First-principles data

Crystal	Space group	Method	ε_∞ (r2SCAN)
Ca2ZnP2 (calcium zinc phosphide)	No. 36	DFT (r2SCAN)	8.39
Mg3CdTe4	P-43m	DFT (r2SCAN)	5.49
cubic RuO4	-	DFT (r2SCAN)	3.30
ordered CdSn0.5Ge0.5N2	No. 31	DFT (r2SCAN)	8.20